| formula | symmetry | case | method | remark | result |
|---|---|---|---|---|---|
| SrAu2GaSn | I-4m2 | - | HSE06 | - | bulk modulus B 67 GPa |
| AlGa2SbO7 | #8 | - | r²SCAN | - | density ρ 5.087 g/cm3; nearest-neighbor distance averaged over all atoms 1.844 Å; unit cell dimension a 6.467 Å; b-axis length 8.289 Å; lattice parameter c 5.193 Å; conventional unit-cell parameter β 110.2 deg |
| Sc2RuZn2 | #139 | - | PBEsol | - | bulk modulus B 106 GPa |
| Mg6TiO8 | #225 | - | r²SCAN | - | mh* (harmonic average over directions) 2.017 m₀ |
| La2CuO2 | #139 | - | PBEsol | - | computed band gap 0.00 eV |
| Mg3SnS4 | #123 | - | PET-OMat-S (machine-learned potential) | - | lowest optical phonon frequency at Γ (imaginary shown as negative) 64.23 cm⁻¹ |
| AuPdSn | #216 | - | r²SCAN | - | density ρ 11.17 g/cm3; nearest-neighbor distance averaged over all atoms 2.731 Å; unit cell dimension a 6.308 Å; Pd-site bond length averaged over the 4 nearest neighbours 2.731 Å |
| ordered Mg0.2Zn0.8Se0.6Te0.4 | #160 | - | PET-OMat-S (machine-learned potential) | - | lowest optical phonon frequency at Γ (imaginary shown as negative) 31.25 cm⁻¹ |
| Mg2Zn4S3Te3 | P3m1 | - | LAK | - | CBM effective mass 0.23 m₀ |
| CsNaCdSe2 | #119 | - | PET-OMAD-S (machine-learned potential) | - | bulk modulus B 21 GPa |
| Ti2NbAl3 | #65 | - | rev-vdW-DF2 | - | mean density of states in a window of roughly ±0.2 eV centred on EF 0.683 states/eV per atom |
| ordered AlP0.75As0.25 | #115 | - | PBEsol | - | formation energy per atom -0.54 eV/atom |
| SrMg2Bi2 | #139 | (001) in-plane biaxial strain of +2% | HSE06 | - | volume 32.0 Å³/atom |
| Y2ZrScP2 | #71 | - | OFR2 | - | mean density of states in a window of roughly ±0.2 eV centred on EF 1.092 states/eV per atom |
| WVGeSi3 | Amm2 | - | PET-MAD-S 1.6 (machine-learned potential) | - | Voigt–Reuss–Hill shear modulus 152.1 GPa; Young's modulus (Voigt–Reuss–Hill average) 357.3 GPa; Poisson's ratio from the Hill-averaged bulk and shear moduli 0.175; longitudinal sound velocity vl (polycrystalline) 6.893 km/s; shear sound speed (polycrystalline) 4.328 km/s; Debye temperature from elastic constants 598.1 K |
| La2NiAg | #160 | - | PET-OMat-S (machine-learned potential) | without LO-TO splitting | highest phonon wavenumber at q = 0 (without LO–TO splitting) 139 cm⁻¹ |